With DFT-HSE06, we obtain for Ta_i in FeSi-type RuSi (remark: the guest may have taken a host atom's site; this charge state isn't settled) a nearest-neighbour distance dNN of Ta (neighbour: Ru), charge +3 of 2.48 Å, a nearest-neighbour distance dNN of Ta (neighbour: Ru), charge +1 of 2.47 Å and a nearest-neighbour distance dNN of Ta (neighbour: Si), charge -1 of 2.48 Å.